With PBEsol, we obtain for the (110) facet of orthorhombic Bi2 Ca1 In2 Sn1 in #26 (thickness t = 8.6 Å) a work function of 3.57 eV. Calculations on In incorporated on the Hg sublattice in a sheet of mercuric iodide (sublattice concentration 1/8) with HSE06 (remark: doubtful: the k-mesh, or the interpolation on it, may be too coarse) yield a work function of 4.94 eV.